compound & case & theory & remark & net adsorbate charge (Bader partitioning of the electron density) [e] & ΔΦ$_{ads}$ [eV] & highest harmonic vibrational frequency of the adsorbate [1/cm] \\
\hline
MoH2Cp2 adsorbed on Mo(321) precovered with 10.8 O per nm² & A = 1.67 nm² & rev-vdW-DF2 & an adsorbate's ring lies on the surface, and has nearly left its metal; an adsorbed state may be short-lived; it may split as it lands & -1.17 & -0.62 & 3153 \\
Rh(Me-amd)(CO)2 adsorbed on Rh(111) precovered with 7.6 CO per nm² & 1.57 nm² cell, Me-amd: N,N'-dimethylacetamidinate & rev-vdW-DF2 & - & -0.07 & -1.00 & 3093 \\
N2H4 adsorbed on Ru(0001) precovered with 2.9 PF3 per nm² & 1.02 nm² cell & rev-vdW-DF2 & - & 0.28 & -0.87 & 3388 \\